Task: estimate the r²SCAN+rVV10 result for BiBr₂F (Immm).
Answer: computed least direct gap 3.08 eV

Task: estimate the HSE06 result for CsBaVSe4 (P21/m).
Answer: computed least direct gap 2.03 eV